isolated B⁰–La⁰ atom pair, lowest electronic state found, relative to the separate atoms | scalar-relativistic ωB97M-V (remark: not checked against measurements) | interaction energy (0.45 Å apart): 805.4 eV | interaction energy (0.5 Å apart): 600.8 eV | interaction energy (0.6 Å apart): 345.7 eV | interaction energy (0.7 Å apart): 209.7 eV | interaction energy (0.8 Å apart): 133.0 eV | interaction energy (0.9 Å apart): 85.81 eV
gas-phase ion-pair formation e⁻ + HfMeF2 → HfMeF⁺ + F⁻ + e⁻ | CCSD(T)//ωB97X-D3(BJ) (remark: not checked against measurements) | thermochemical threshold energy at 0 K: 10.47 eV
gas-phase dissociative electron attachment e⁻ + TiCp(OMe)2 → Ti(OMe)2 + Cp⁻ | ωB97M-V//ωB97X-D3(BJ) (remark: not checked against measurements) | thermochemical threshold energy at 0 K: 2.24 eV
Rh6 cluster on Ag(111), lowest form found, unreacted with the surface | RPBE (remark: the same calculation in r2SCAN+rVV10 missed its lab check) | binding energy per atom against isolated adatoms (positive if bound): 1.28 eV | energy to detach one atom as an isolated adatom: 1.67 eV | energy per atom relative to the bulk metal: 1.46 eV | binding energy per atom against free atoms (positive if bound): 3.53 eV | energy to split into adsorbed clusters of 4 and 2 atoms: 1.90 eV | energy to split into adsorbed clusters of 3 and 3 atoms: 2.02 eV
SiCl3N(C(CH3)(NCH(CH3)2))(CH(CH3)2)* → iPr-amd* + SiCl3* on the Ni/Si-terminated NiSi(111) surface, iPr-amd: N,N'-diisopropylacetamidinate | RPBE//rev-vdW-DF2 (remark: a lower, chelated state may have been missed; only an estimate, as no saddle converged; the reactant is unbound in this method, so this means little) | activation barrier from the adsorbed reactant: 1.50 eV
unsupported (010) nanosheet comprising 6 cationic layers of antipolar Pbca-ZrO2, indexed on a 10.1 × 5.3 × 5.1 Å cell, with 2 × (O replaced by NH) on each face per 51 Å² cell | r2SCAN+rVV10 (remark: not checked against measurements) | spacing between cation layers 1 and 2 (counted from the surface, mean of both faces): 2.493 Å | spacing between cation layers 2 and 3 (counted from the surface, mean of both faces): 2.652 Å | spacing between cation layers 3 and 4 (counted from the surface, mean of both faces): 2.625 Å
decomposition of adsorbed Co(cyclo[CCHCHCHCH]) to an adsorbed cobalt atom and adsorbed cyclo[CCHCHCHCH] on the silicon-terminated (111) surface of CoSi2 | r2SCAN+rVV10//rev-vdW-DF2 (remark: the same calculation in rev-vdW-DF2 missed its lab check; no saddle was found on the path) | energy of the proposed path's top above the adsorbed reactant: 1.00 eV
clean Ge-terminated Si(001)-(2×1), reaction Si2H6(g) → SiH3* + SiH3* (dissociative adsorption; the two halves go to neighbouring atoms of two dimers in one row) at whichever two nearby dimer atoms give the lowest path (bare Ge and bare Ge), 2.36 nm² cell | transition-state theory on r2SCAN+rVV10 (remark: this method missed its lab check on barriers; a lower path may exist) | log10 of the rate constant of crossing the barrier in s⁻¹ (from the adsorbed state, 800 °C): 7.7 | log10 of the rate constant of crossing the barrier in s⁻¹ (from the adsorbed state, 1000 °C): 8.4
hydroxylated wurtzite ZnO(0001) (5.6 bridging OH nm⁻²), reaction O-ZnEt* → O-ZnH* + CH2=CH2 (β-hydride elimination; following O-H* + ZnEt2 → O-ZnEt* + C2H6; the grafted Zn is bonded to one O and one OH of the surface), 1.08 nm² cell | transition-state theory on rev-vdW-DF2//r2SCAN+rVV10 (remark: not checked against measurements; the polar slab has an unscreened field) | log10 of the rate constant of crossing the barrier in s⁻¹ (100 °C): -9.0 | log10 of the rate constant of crossing the barrier in s⁻¹ (200 °C): -4.5 | log10 of the rate constant of crossing the barrier in s⁻¹ (300 °C): -1.6 | log10 of the rate constant of crossing the barrier in s⁻¹ (400 °C): 0.5
a-InGaZnO4, O atom (bonded to 1 In, 1 Ga and 1 Zn; to 1 In, 1 Ga and 2 Zn without the defect; 2.40 Å from the defect) at an O vacancy holding two H (charge 0; as two H on metals; the missing O was bonded to 1 In, 1 Ga and 1 Zn; nearest metals Ga at 1.9 Å, Zn at 2.3 Å, In at 2.5 Å, Ga at 2.8 Å and Ga at 3.1 Å) | LAK on r2SCAN geometries (remark: such values missed their lab check; a learned potential made the glass; includes a lasting rearrangement of the glass) | quadrupole coupling C_Q of ¹⁷O: 4.99 MHz
In-Ga-Zn oxide (amorphous, 5:1:3 metal atomic ratio), Zn atom (with a share of the trapped electrons; neighbours O at 1.93, 2.13 and 2.35 Å; nearest metal In at 2.79 Å; 1.62 Å from the defect) at an O vacancy (charge 0; the missing O was bonded to 3 In and 1 Zn; nearest metals Zn at 1.6 Å, In at 2.0 Å, In at 2.2 Å, In at 2.4 Å and In at 3.6 Å) | r²SCAN (remark: a learned potential made the glass; it may ionize in a larger cell) | gain of s electrons in the atom's sphere (relative to the same atom without the defect): 0.05
monoclinic ZrO2(010) slab contacted on both sides by TiN(001), with a surplus of 5.5 O atoms nm⁻², Zr atom (bonded to 8 O at 2.10 to 2.53 Å; 3.2 Å from the defect's centre; 3.0 Å into the monoclinic ZrO2(010) from the electrode's outer plane) at H on O's site (2.0 Å into the monoclinic ZrO2(010) from the electrode's outer plane) in a stack | r2SCAN ΔSCF (remark: atoms' shifts narrowly missed their lab check; one small model of the interface; includes a wider rearrangement of the stack; atoms move off their sites; without the defect, a final state screened by an electron from the metal, up to 1 eV under the poorly screened one; a final state screened by an electron from the metal, up to 1 eV under the poorly screened one) | core-level Zr 3d binding-energy shift (relative to the same atom without the defect): 0.17 eV
bond cleavage in gaseous SiH2F⁻ yielding SiH2⁻ and a neutral F atom | ωB97M-V//ωB97X-D3(BJ) (remark: not checked against measurements) | dissociation energy at 0 K: 5.82 eV
Pd5ZnP in P4/mmm | GGA-PBEsol | lattice constant a: 3.8667 Å | lattice constant c: 6.7508 Å
reaction of adsorbed Al(CH3)2Cl with adsorbed TiF4 to give adsorbed Al(CH3)2ClF and adsorbed TiF3 on Al-terminated γ-TiAl(110) | harmonic transition-state theory on r2SCAN+rVV10//rev-vdW-DF2 (remark: the same calculation in rev-vdW-DF2 missed its lab check on barriers; the energy of spin polarization is rev-vdW-DF2's; a much lower path may exist; the slab's lower magnetic state isn't used) | log10 of the backward rate constant in s⁻¹ (300 °C, per site at unit coverages): 2.0
gaseous RuF3(NH2)⁻, quartet, anion of: amidotrifluororuthenium | ωB97X-D3(BJ) | largest F-Ru-N angle: 179 degrees
GaAs (gallium(III) arsenide) in F-43m, in shear on (110) along [1-10], other stresses relaxed | GGA-PBEsol | true shear stress (at 21% shear strain): 5.16 GPa | true shear stress (at 24.5% shear strain): 5.49 GPa | true shear stress (at 28% shear strain): 5.66 GPa | true shear stress (at 31.5% shear strain): 5.63 GPa | true shear stress (at 35% shear strain): 5.61 GPa | true shear stress (at 38.5% shear strain): 5.43 GPa
a-Al2O3 (7.2 OH/nm²), bis(cyclopentadienyl)dihydridomolybdenum adsorbed on a full inhibitor layer of bis(dimethylamino)dimethylsilane (bound by SiMe2(NMe2)2 + H* → SiC4H12N* + C2H7N; 1.8 per nm²), 1.11 nm² cell | transition-state theory on ωB97M-V//r2SCAN+rVV10 (remark: not checked against measurements; one patch of a glass that a learned potential made; the slab has a lower form; with estimated vibrations) | Arrhenius activation energy of molecular desorption (250 °C): 0.58 eV | log10 of the rate constant of molecular desorption in s⁻¹ (150 °C): 10.2 | log10 of the rate constant of molecular desorption in s⁻¹ (250 °C): 11.5 | log10 of the rate constant of molecular desorption in s⁻¹ (350 °C): 12.4
Si nitride Si-N bond cleavage by OH⁻ (SiH(OH)2-NHSiH3 cluster, aqueous phase), 3 further explicit waters, etchant at 1 mol/L, associative path | ωB97M-V/SMD//B3LYP-D4 (remark: this method missed its lab check; ωB97M-V's Si-N barriers are far below those from measured etch rates) | Gibbs energy barrier at 25 °C (largest rise from the reactants or any minimum reached first): 48.0 kJ/mol | log10 of the Eyring rate per bond in s⁻¹ (25 °C, 1 mol/L of etchant): 4.4 | log10 of the second-order Eyring rate constant per bond in L mol⁻¹ s⁻¹ (25 °C, dilute limit): 5.3
bare Ru(0001), reaction [C2H3O2]* + HfCp2Cl2 → Cl* + [C2H3O2]Hf(C5H5)2Cl* (HfCp2Cl2 = dichlorobis(cyclopentadienyl)hafnium) at a full inhibitor layer of acetic acid (bound by AcOH → C2H3O2* + ½ H2; 7.6 per nm²), 1.57 nm² cell | r2SCAN+rVV10 (remark: not checked against measurements; from a constrained structure, not a true saddle) | transition-state energy (relative to the separated reactants): 3.23 eV | activation barrier (from the adsorbed state): 3.70 eV
Si(001)-2×1 with all other surface sites capped by H, band of the antisymmetric Ge-H stretch of GeH3 bonded to Ge (mixed with the antisymmetric Ge-H stretch of GeH3 bonded to Si; 2 modes per cell) at the reacting site after the step Ge2H6(g) → GeH3* + GeH3* (at neighbouring atoms of two dimers in one row (bare Si and bare Ge)), 2.4 nm² cell | rev-vdW-DF2 (remark: not checked against measurements; the product may have lower forms) | infrared intensity (per cell, field normal to the surface): 25 km/mol
(Gd, F) co-doped anatase TiO2 (1 Gd_Ti + 1 F_O in 8 f.u.), lowest arrangement found, stress-free, space group Cm, the ideal anatase cell's axes a ≤ b, single domain at 0 K and fixed strain | r2SCAN+rVV10 with PBEsol's Born charges and ε∞ (remark: this method missed its lab check; the cell is polar, so this may be a frozen ferroelectric's response) | permittivity between fields of ±1 MV/cm (along b): 107 | polarization induced by 1 MV/cm (along b): 9.42 μC/cm² | energy density stored at 1 MV/cm (along b): 3.92 J/cm³
an adlayer of TiCp on N/Ti-terminated TiN(100), 1.07 nm² cell | optB88-vdW//rev-vdW-DF2 (remark: not checked against measurements) | mean formation energy per adsorbate (0.9 per nm², against Ti(s), CH4(g) and H2(g)): 5.07 eV | mean formation energy per adsorbate (2.8 per nm², against Ti(s), CH4(g) and H2(g)): 4.18 eV | mean formation energy per adsorbate (3.7 per nm², against Ti(s), CH4(g) and H2(g)): 4.15 eV | mean formation energy per adsorbate (4.7 per nm², against Ti(s), CH4(g) and H2(g)): 4.61 eV | mean formation energy per adsorbate (5.6 per nm², against Ti(s), CH4(g) and H2(g)): 5.03 eV
a-HfO2 (6.7 OH/nm²), reaction C4H4N* + H* → pyrrole at a full inhibitor layer of pyrrole (bound by pyrrole + OH* → C4H4N* + H2O; 3.3 per nm²), 1.19 nm² cell | HSE06-D3(BJ)//r2SCAN+rVV10 (remark: r2SCAN+rVV10 missed its lab check on layers' densities and losses; one patch of a glass that a learned potential made) | activation barrier: 0.59 eV | reaction energy (to the adsorbed products): 0.31 eV | reaction energy (to the separated products): 1.07 eV | desorption energy of the gaseous product: 0.77 eV